DFT results

At the DFT (r2SCAN) level, monoclinic Na₂O₄ScTi in #10 (+0.8% biaxial strain in the (001) plane) shows a maximum first-shell bond length around titanium of 2.095 Å and a lattice strain Δd/d0 of the (001) planes of -0.398 %.